formula & space group & case & theory & remark & result \\
\hline
an extra Ca atom in amorphous In2O3 & - & charge +2, Fermi level at mid-gap, mean over cells' lowest sites & HSE06 on r²SCAN geometries & not checked against measurements; a learned potential made the glass & formation energy with μ_Ca set to the energy of an isolated Ca atom -7.75 eV \\
orthorhombic TiSi2 (titanium disilicide) & #63 & vanadium substituting for Si, most stable of the symmetry-inequivalent sites, chemical-potential limits from the pure elements or the onset of spontaneous vacancies, other compounds neglected & RPBE on r²SCAN geometries & not checked against measurements & V impurity formation energy in the Ti-rich limit, referenced to bulk V -0.14 eV; V impurity formation energy in the Si-rich limit, referenced to bulk V 0.54 eV \\